Crystal	Case	Theory	Remark	Result
reaction in which H2O2 oxidizes the Si-Si bond of the silicon model cluster Si(OH)3-SiH3 in water	no further explicit waters, etchant at 1 mol/L, multistep oxidation	PBE0-D3(BJ)/SMD//B3LYP-D4	this method missed its lab check	Gibbs energy barrier at 25 °C (largest rise from the reactants or any minimum reached first) 121.3 kJ/mol; log10 of the Eyring rate per bond in s⁻¹ (25 °C, 1 mol/L of etchant) -8.5
attack of aqueous F⁻, accompanied by NH4⁺, that breaks the Si–Si bond of the Si cluster model SiH(SiH3)2-SiH3	3 further explicit waters, etchant at 1 mol/L, its parts already together, an alternative to the lowest path found, associative path	ωB97M-V/SMD//B3LYP-D4	this method missed its lab check; rough, as a constrained structure stands in for a saddle	Gibbs energy barrier at 25 °C (largest rise from the reactants or any minimum reached first) 120.3 kJ/mol
aqueous-phase Si-N cleavage by HF + H3PO4 in Si(NH2)2(OH)-NHSiH3 (SiN cluster model)	3 further explicit waters, etchant at 1 mol/L, its parts already together, associative path	ωB97M-V/SMD//B3LYP-D4	this method missed its lab check; the vibrations don't confirm a saddle; probably overstates the barrier, as another protonated group would leave first; ωB97M-V's Si-N barriers are far below those from measured etch rates	Gibbs energy barrier at 25 °C (largest rise from the reactants or any minimum reached first, even off the path) 69.5 kJ/mol; log10 of the Eyring rate per bond in s⁻¹ (25 °C, 1 mol/L of preassociated etchant) 0.6
HF2⁻-mediated Si–Sn bond scission in the SiGeSn model cluster Si(OH)3-SnH3 in water	3 further explicit waters, etchant at 1 mol/L, associative path	ωB97M-V/C-PCM//B3LYP-D4	this method missed its lab check	Gibbs energy barrier at 25 °C (largest rise from the reactants or any minimum reached first) 43.8 kJ/mol; log10 of the Eyring rate per bond in s⁻¹ (25 °C, 1 mol/L of etchant) 5.1